Calculated properties

[r²SCAN+rVV10] 2-atom Re cluster on the bare, p(2×2)-reconstructed Ge(100) surface with buckled dimers, lowest-energy isomer located, incl. any surface reaction (remark: an atom lies within the surface; the lowest form lies wholly beneath the top layer; it reacts with the surface, and a lower structure may well be missing): smallest Re-Re separation within the cluster = 2.39 Å, shortest bond length to surface Ge = 2.40 Å, Q_Bader of the cluster = -0.11 e, Hirshfeld-partitioned net spin moment on the supported cluster = 0.0 μ_B, metal–support adhesion energy of the whole cluster, with the free cluster held in its adsorbed shape (positive if bound) = 10.23 eV